compound; space group; case; method; remark; result
Ag3PtF7; Cm; neutral Pt_{Ag} defect (8-fold site), simulation box of 33 atoms; LC-ωPBE; -; "calculated HOMO-LUMO gap 5.955 eV; total spin magnetic moment of the cell 1 μB; maximum site-projected spin moment 0.495 μB"
TiMo3Se4Te4; P3m1; -; HSE; -; calculated HOMO-LUMO gap 0.027 eV
LuWO4Cl; P-1; neutral Lu interstitial, 28-atom cell; HSE; -; "calculated HOMO-LUMO gap 0.000 eV; maximum site-projected spin moment 0.708 μB"
ZnAs2; P21/c; Mn substituting for Zn (site 1 of 2), 1 in 8; r²SCAN; -; calculated HOMO-LUMO gap 0.106 eV
CaF2; Pnma; Ga_{Ca} defect, 1 of 8 replaced; DFT-LDA; -; calculated HOMO-LUMO gap 0.390 eV
half-Heusler TiPtGe; -; titanium-site vanadium, 1 of 8 replaced; GGA-PBEsol; -; calculated HOMO-LUMO gap 0.000 eV
Al8N7P; Cm; neutral N vacancy (site 6 of 7), 32-atom cell; DD-r2SCANH; doubtful; "calculated HOMO-LUMO gap 0.000 eV; total spin magnetic moment of the cell 0.500 μB; maximum site-projected spin moment 0.076 μB"
MoSTe; P3m1; neutral Mo_{Te} defect (site 1 of 3), simulation box of 36 atoms; BEEF-vdW; doubtful: the moment doesn't fit the electron count, so bands are partly filled on this k-mesh; calculated HOMO-LUMO gap 0.000 eV
MgTlF3; Pm-3m; Zn_{Tl} defect, 1 of 8 replaced; r2SCAN0; -; "calculated HOMO-LUMO gap 3.041 eV; total spin magnetic moment of the cell 1 μB; maximum site-projected spin moment 0.352 μB"
Mg7ReC12; Cm; far configuration; GGA-PBEsol; -; calculated HOMO-LUMO gap 0.000 eV
NaSrVF6; P312; neutral F_{i} defect, simulation box of 27 atoms; HSE; -; "calculated HOMO-LUMO gap 0.248 eV; total spin magnetic moment of the cell 5 μB; maximum site-projected spin moment 1.627 μB"
HfTi2GeO8; Pmm2; Bi_{Ge} defect, 1 of 4 replaced; DD-r2SCANH; -; "calculated HOMO-LUMO gap 1.577 eV; total spin magnetic moment of the cell 1 μB; maximum site-projected spin moment 0.167 μB"
ordered PbSe0.75Te0.25; C2/m; neutral Te_{Pb} defect (site 1 of 5), simulation box of 32 atoms; r²SCAN; -; calculated HOMO-LUMO gap 0.149 eV
LaCoC2; P4_1; -; optB86b-vdW; -; calculated HOMO-LUMO gap 0.000 eV
LiSn15Se16; Im-3m; -; optB88-vdW; -; calculated HOMO-LUMO gap 0.000 eV
CuTiO3; P-1; neutral Ti-on-Cu antisite, 30-atom cell; HSE12s; -; "calculated HOMO-LUMO gap 1.373 eV; total spin magnetic moment of the cell 1 μB; maximum site-projected spin moment 0.829 μB"
Ga3PAsSb; Pmn21; neutral Sb vacancy, 24-atom cell; r²SCAN; -; calculated HOMO-LUMO gap 0.000 eV
Pb3CdS2Te2; Pm; In_{Pb} defect (site 3 of 3), 8.33% In doping; GGA-PBEsol; -; calculated HOMO-LUMO gap 0.000 eV
SeS; P2_12_12_1; P_{S} defect (site 2 of 2), 1 of 16 replaced; DD-r2SCANH; -; "calculated HOMO-LUMO gap 1.336 eV; total spin magnetic moment of the cell 1 μB; maximum site-projected spin moment 0.306 μB"
Ti6Al2O; Fm-3m; neutral V_{O} defect, simulation box of 36 atoms; DFT-LDA; -; calculated HOMO-LUMO gap 0.000 eV
Rb2Cu2TiTe4; C222; Mn substituting for Cu (site 2 of 2), 1 in 8; HSE; -; "calculated HOMO-LUMO gap 0.380 eV; total spin magnetic moment of the cell 4 μB; maximum site-projected spin moment 4.278 μB"
NiWO4; P2/c; P_{O} defect (next to 1 Ni and 2 W), 1 of 16 replaced; optPBE-vdW; not the ground state; calculated HOMO-LUMO gap 0.000 eV
chalcopyrite AgInTe2; -; Mo_{Ag} defect, 25% Mo doping; HISS; doubtful: the moment doesn't fit the electron count, so bands are partly filled on this k-mesh; "calculated HOMO-LUMO gap 0.000 eV; total spin magnetic moment of the cell 1.75 μB; maximum site-projected spin moment 1.438 μB"
Mg2Zn5O7; C2/m; Ag_{Zn} defect (site 1 of 3), 1 of 15 replaced; HSEsol; -; "calculated HOMO-LUMO gap 1.701 eV; total spin magnetic moment of the cell 1 μB; maximum site-projected spin moment 0.490 μB"
scheelite-type BaWO4; I4_1/a; neutral F_{i} defect, simulation box of 24 atoms; HISS; -; "calculated HOMO-LUMO gap 3.670 eV; total spin magnetic moment of the cell 1 μB; maximum site-projected spin moment 0.668 μB"
WSTe; P-6m2; -; DFT-LDA; -; calculated HOMO-LUMO gap 0.000 eV
double perovskite LiLa2RuO6; -; neutral V_{La} defect, simulation box of 40 atoms; BEEF-vdW; not the ground state; calculated HOMO-LUMO gap 0.000 eV
In4Al7GeAs10Sb2; Cm; far configuration; r2SCAN+D3(BJ)-ATM; -; calculated HOMO-LUMO gap 0.000 eV
scheelite-type YVO4; -; In_{V} defect, 1 of 4 replaced; DD-r2SCANH; -; "calculated HOMO-LUMO gap 2.598 eV; total spin magnetic moment of the cell 2 μB; maximum site-projected spin moment 0.650 μB"
Rb3ZnH5; I4/mcm; Sb_{Zn} defect, 1 of 4 replaced; GW (G0W0 from HSE06); -; calculated HOMO-LUMO gap 2.639 eV
MnSn4Te5; I4; neutral V_{Te} defect (next to 1 Mn and 5 Sn), simulation box of 30 atoms; HSE; "not the ground state; doubtful: the moment doesn't fit the electron count, so bands are partly filled on this k-mesh"; "calculated HOMO-LUMO gap 0.000 eV; total spin magnetic moment of the cell 13.75 μB; maximum site-projected spin moment 4.622 μB"
Ca2Al2Se5; P-3m1; P_{Se} defect (6-fold site), 1 of 20 replaced; HSE06+D3(BJ); -; calculated HOMO-LUMO gap 0.000 eV